First-principles data

When SnPbGe2Te6 in P312 is calculated with optB86b-vdW (remark: doubtful: the cell and its end members may not have kept one structure), the enthalpy of mixing ΔH_mix from the P-31m end members SnGeTe3 and PbGeTe3 is -3.982 meV atom⁻¹.